DFT results

SiO2(101) (α-cristobalite, OSiMe3: 2.4 nm⁻², OH: 2.4 nm⁻²), surface C atom (bonded to 3 H, and to C of the adsorbate; 1.4 Å below the adsorbate-free surface's top heavy atom) beside reacted HCOOH (turned into C2H5O2 (with CH3 from the slab, on Si)), coverage 0.61 per nm² | r2SCAN ΔSCF on r2SCAN+rVV10 geometries (remark: its lab check passed, but had no case like this; one of several forms of this termination; other products may be lower) | C 1s binding energy (referenced to the vacuum level of the adsorbate-free surface, calibrated to one measured line): 289.45 eV